Within r²SCAN, the (001) surface plane of NiNbB2 in Pnma, orthorhombic (4.1 Å thick film) is found to have a work function φ of 4.80 eV.
The (100) surface of Sr2NbO4 in I4/mmm (4.0 Å film) was studied in r²SCAN, where its work function φ equals 2.36 eV.
Within r²SCAN, the (100) surface plane of V5TaC4 in C2/m, monoclinic (6.1 Å thick film) is found to have a work function φ of 4.27 eV.
Within HSE, the (111) surface plane of Sn2Cu in Fm-3m, cubic (11.1 Å thick film) is found to have a work function φ of 4.16 eV.
Within GGA-PBEsol, the (110) surface plane of Al4CuCo3 in P4/mmm, tetragonal (8.0 Å thick film) is found to have a work function φ of 4.90 eV.
A (100) film of NbMo2Al8 (about 14 Å thick (on the ordered crystal's own axes), with Ti for the outermost Al) was studied in HSE, where its work function φ equals 3.67 eV.
A (311)-cut slab of NiSi2 (thickness of about 15 Å, with substitution of the outermost Si by Ge) was studied in BEEF-vdW, where its work function φ equals 4.85 eV.
The (11-20) surface plane of Cu2Ag in P-3m1, trigonal (6.7 Å thick film) was studied in r²SCAN (remark: doubtful), where its work function φ equals 4.24 eV.
A (10-10)-cut slab of V2Ti (around 13 Å in thickness) was studied in HSE, where its work function φ equals 4.10 eV.
The (11-20) surface of CoCu in R-3m (7.4 Å film) was studied in r²SCAN, where its work function φ equals 4.45 eV.
The (010) surface plane of NiMoP in Pnma, orthorhombic (10.9 Å thick film) was studied in vdW-DF2, where its work function φ equals 4.95 eV.
Within HSE, a (100)-cut slab of AlZr2Si2 (slab thickness of about 8 Å, indexed in the ordered cell, Al atoms nearest the surface replaced with In) is found to have a work function φ of 4.25 eV.